First-principles data

PET-OMAD-S (machine-learned potential) run on Hg4Cu4As3P (space group I4mm) (remark: without LO-TO splitting) finished: highest Γ-point phonon frequency = 284 cm-1
r2SCAN run on alpha-bismuth(III) oxide finished: softest optical mode frequency at q = 0 (negative if unstable) = 37.72 cm-1, average electronic part of the relative permittivity = 5.918, polarization-averaged long-wavelength refractive index = 2.433; vs lab value: refractive index = 2.43 (α, at 589 nm)